Compound & Symmetry & Case & Theory & Remark & Highest Γ-point phonon frequency [cm^-1] \\
\hline
SrHfO$_3$ & R$\bar{3}$, No. 148 & - & PBEsol & without LO-TO splitting & 654 \\
Ba$_3$Au$_2$Cu$_2$As$_4$ & P$\bar{3}$m1, No. 164 & - & r2SCAN & without LO-TO splitting & 213 \\
PdPbF$_6$ & R$\bar{3}$, No. 148 & +2% (0001) biaxial strain & PET-MAD-S 1.6+D3(BJ) (machine-learned potential) & without LO-TO splitting & 556 \\
clinosafflorite (CoAs$_2$) & - & - & PBEsol & without LO-TO splitting & 331 \\
Na$_2$MnSnCl$_6$ & R3, No. 146 & - & r2SCAN & without LO-TO splitting & 249 \\
Al5N2P3 & R3m & - & HSE03 & without LO-TO splitting & 757 \\
AuCuGaAl & Cmme, No. 67 & - & PBEsol & without LO-TO splitting & 326 \\
Pb$_2$CdSn$_3$Se$_6$ & C2/m, No. 12 & same cell size and shape as Pb$_2$CdSn$_3$S$_6$ & PBEsol & without LO-TO splitting & 169 \\